Computed values

compound	case	functional	remark	result
hydroxylated β-Ga₂O₃(010) with 5.8 terminal and 5.8 bridging OH/nm²	reaction OH* + EtOH → OEt* + H2O (surface group's replacement), 1.37 nm² cell	r2SCAN+rVV10	-	TS distance between the H and O atoms that become bonded 1.13 Å; TS distance between the Ga and O atoms that become bonded 1.96 Å; d(O–H) at the TS (bond cleaved) 1.31 Å; d(Ga–O) at the TS (bond cleaved) 2.22 Å; lower bound on ν_imag at the transition state 431 cm^-1
β-Si₃N₄(0001) with NH₂ at 6.0 × 10¹⁴ cm⁻² and NH at 6.0 × 10¹⁴ cm⁻²	reaction N-H* + Ta(OEt)5 → N-Ta(OEt)4* + EtOH (first ligand exchange), 1.50 nm² cell	r2SCAN+rVV10	-	saddle-point distance R(H···O) of the bond formed in the reaction 1.14 Å; saddle-point distance R(Ta···N) of the bond formed in the reaction 2.17 Å; TS bond length of the scissile N-H bond 1.39 Å; TS bond length of the scissile Ta-O bond 2.24 Å; lower bound on the magnitude of the TS imaginary frequency 778 cm^-1
bixbyite-structure In₂O₃(111) surface hydroxylated with 3.4 bridge-bonded OH per nm²	reaction O-H* + Sn(OMe)4 → O-Sn(OMe)3* + MeOH (first ligand exchange), 1.78 nm² cell	r2SCAN+rVV10	the saddle may be that of another motion	TS distance between the H and O atoms that become bonded 0.97 Å; TS distance between the Sn and O atoms that become bonded 2.00 Å; d(O–H) at the TS (bond cleaved) 2.09 Å; d(Sn–O) at the TS (bond cleaved) 2.31 Å; lower bound on ν_imag at the transition state 36 cm^-1